compound & space group & system & theory & remark & result \\
\hline
ordered Ga₀.₅Al₀.₅P & P3m1 & silicon substituting for phosphorus (SiP) (next to 3 Al and 1 Ga), 1 out of 18 & PBEsol+D3(BJ) & doubtful & total magnetization of the cell 0.498 μB; maximum site-projected spin moment 0.065 μB \\
indium monoselenide & - & lead substituting for indium (PbIn) in a sheet, 1 out of 18 & hybrid DFT (HSE06) & doubtful & total magnetization of the cell 1 μB \\
Mg₂Ti₃O₈ & P6₃mc & neutral missing magnesium atom (VMg) (6-fold site), 26-site supercell & DFT (PBEsol) & - & total magnetization of the cell 2 μB; maximum site-projected spin moment 0.185 μB \\
Mo₃CrN₄ & P6̄m2 & manganese substituting for chromium (MnCr), 1 out of 4 & DFT (PBE) & doubtful & total magnetization of the cell 3.243 μB \\
wurtzite GaN & P63mc & Fe substituting for Ga, 1 in 24 & r²SCAN+rVV10 & - & total magnetization of the cell 5 μB; maximum site-projected spin moment 3.605 μB \\
Ga₂AlP₃ & P3m1 & neutral copper at an interstitial site (Cuᵢ), 24-site supercell & HSEsol & doubtful & total magnetization of the cell 0.500 μB; maximum site-projected spin moment 0.017 μB \\
Mg4SnSiO8 & F-43m & neutral Mg vacancy, 28-atom cell & DFT (PBE) & - & total magnetization of the cell 2 μB; maximum site-projected spin moment 0.303 μB \\
magnesium aluminate & R3m & nitrogen substituting for oxygen (NO) (site 2 of 4), 1 out of 16 & DFT (PBE) & - & total magnetization of the cell 0.999 μB; maximum site-projected spin moment 0.485 μB \\
SnGeSi4N8 & Pm & neutral N vacancy (site 3 of 8), 28-atom cell & PBE+D3 & doubtful & total magnetization of the cell 0.494 μB; maximum site-projected spin moment 0.063 μB \\
TiSnO₄ & I4̄m2 & tantalum substituting for tin (TaSn), 1 out of 5 & DFT (PBE) & doubtful: the moment doesn't fit the electron count, so bands are partly filled on this k-mesh & total magnetization of the cell 0.777 μB; maximum site-projected spin moment 0.158 μB \\
ordered CdS₀.₁Se₀.₉ & P1 & arsenic substituting for selenium (AsSe) (site 8 of 9), 1 out of 18 & DFT (PBEsol) & doubtful: the moment doesn't fit the electron count, so bands are partly filled on this k-mesh & total magnetization of the cell 0.555 μB; maximum site-projected spin moment 0.129 μB \\
Mg2ZnS3 & Immm & Cu substituting for Zn, 1 in 5 & DFT (PBE) & doubtful & total magnetization of the cell 1 μB; maximum site-projected spin moment 0.360 μB \\
zirconium disulfide & - & neutral missing zirconium atom (VZr) in a sheet, 36-atom simulation cell, biaxially strained in-plane by -0.75% & DFT (PBEsol) & doubtful: the moment doesn't fit the electron count, so bands are partly filled on this k-mesh & total magnetization of the cell 3 μB; maximum site-projected spin moment 0.308 μB \\
Sc9Al6C2N13 & Cm & far pair & mBJ & - & total magnetization of the cell 2 μB; maximum site-projected spin moment 0.391 μB \\
RbKRhF6 & F-43m & neutral Rb vacancy, 36-atom cell & DFT (PBEsol) & - & total magnetization of the cell 4.999 μB; maximum site-projected spin moment 0.818 μB \\
GaAl₄PAs₄ & R3m & germanium substituting for arsenic (GeAs) (site 2 of 4), 1 out of 16 & DFT (PBE) & doubtful: the moment doesn't fit the electron count, so bands are partly filled on this k-mesh & total magnetization of the cell 0.556 μB; maximum site-projected spin moment 0.073 μB \\
CoNi₂Al₃ & P3̄m1 & gallium substituting for aluminum (GaAl) (next to 2 Co and 6 Ni), 1 out of 18 & DFT (PBEsol) & doubtful & total magnetization of the cell 0.563 μB \\
cesium manganese iodide & P6₃/mmc & neutral missing iodine atom (VI), 30-site supercell & DFT (PBEsol) & doubtful & total magnetization of the cell 0.001 μB; maximum site-projected spin moment 4.503 μB \\
Si₃CO₈ & C2 & aluminum substituting for silicon (AlSi) (site 2 of 2), 1 out of 12 & DFT (PBEsol) & - & total magnetization of the cell 0.955 μB; maximum site-projected spin moment 0.144 μB \\
barium cadmium tantalate & P3̄m1 & molybdenum substituting for tantalum (MoTa), 1 out of 4 & DFT (PBE) & - & total magnetization of the cell 1 μB; maximum site-projected spin moment 0.735 μB \\
magnesium orthosilicate & Fd3̄m & aluminum substituting for silicon (AlSi), 1 out of 8 & DFT-LDA & - & total magnetization of the cell 1 μB; maximum site-projected spin moment 0.084 μB \\
YCdInO₄ & R3m & neutral missing indium atom (VIn), 28-site supercell & DFT-LDA & doubtful & total magnetization of the cell 3 μB \\
K₄IrO₄ & I4/m & neutral missing oxygen atom (VO), 36-site supercell & DFT-LDA & - & total magnetization of the cell 8 μB; maximum site-projected spin moment 1.409 μB \\
Cs₂Rb₂Cl₃Br & Pmm2 & neutral native rubidium interstitial (Rbᵢ), 32-atom supercell at +0.8% (100) epitaxial strain, {110} in tetragonal indexing & DFT (PBE) & doubtful: the moment doesn't fit the electron count, so bands are partly filled on this k-mesh & total magnetization of the cell 0.750 μB; maximum site-projected spin moment 0.038 μB \\